In2Si2S3O3 [P1]; SevenNet-0 (machine-learned potential); average volume per atom: 18.1 A^3/atom
CaLaNi2Si4 [Amm2], +2% biaxial strain in the (100) plane; HSE06; average volume per atom: 17.8 A^3/atom